Within DFT-HSE06, an N dangling bond (backed by two Si and one Ga) near the interface of Si3N4 on the polar faces of GaN (1.1 Å into the amorphous Si3N4 from interface 1, the Ga face, (0001), of GaN against Si3N4, total charge 0, reaction: N-H + H′2 → N-H′ + HH′) (remark: one path at one site in one model; not checked against measurements) is found to have an energy of the initial state with respect to a lone neutral passivated site and a free H2 molecule of 0.89 eV, an energy at the top of the reaction barrier, taking the isolated uncharged passivated site plus H2 in vacuum as zero of 3.84 eV and a final-state energy relative to the isolated neutral passivated site and gas-phase H2 of 0.89 eV. a Si dangling bond (backed by three Si) near the interface of SiO2 on Si0.75Ge0.25(001) strained to Si (0.8 Å into the Si0.75Ge0.25 from interface 2, total charge 0, reaction: Si-H + H′2 → Si-H′ + HH′) was studied in r2SCAN+rVV10 (remark: one path at one site in one model; the same calculation in HSE06 missed its lab check), where its energy of the initial state with respect to a lone neutral passivated site and a free H2 molecule equals 0.16 eV, its energy at the top of the reaction barrier, taking the isolated uncharged passivated site plus H2 in vacuum as zero equals 2.61 eV and its final-state energy relative to the isolated neutral passivated site and gas-phase H2 equals 0.16 eV. A Si dangling bond (backed by three Si, a model of the Pb1 centre) near the interface of SiO2 on Si(001) (0.6 Å into the Si from interface 2, total charge 0, reaction: Si-H + H′2 → Si-H′ + HH′) was studied in DFT-r2SCAN (remark: one path at one site in one model; the same calculation in HSE06 missed its lab check), where its energy of the initial state with respect to a lone neutral passivated site and a free H2 molecule equals 0.34 eV, its energy at the top of the reaction barrier, taking the isolated uncharged passivated site plus H2 in vacuum as zero equals 2.85 eV and its final-state energy relative to the isolated neutral passivated site and gas-phase H2 equals 0.15 eV. a near-interface trivalent carbon defect (C in place of a top-layer Si, bound to three C) in model 4 of the polar-face SiO2/4H-SiC stack (0.9 Å into the 4H-SiC from interface 1, the Si face, (0001), of 4H-SiC against SiO2, total charge 0, reaction: C-H + H′2 → C-H′ + HH′) was studied in DFT-HSE06 (remark: one path at one site in one model; this method missed its lab check), where its energy of the initial state with respect to a lone neutral passivated site and a free H2 molecule equals 0.23 eV, its energy at the top of the reaction barrier, taking the isolated uncharged passivated site plus H2 in vacuum as zero equals 4.52 eV and its final-state energy relative to the isolated neutral passivated site and gas-phase H2 equals 0.23 eV.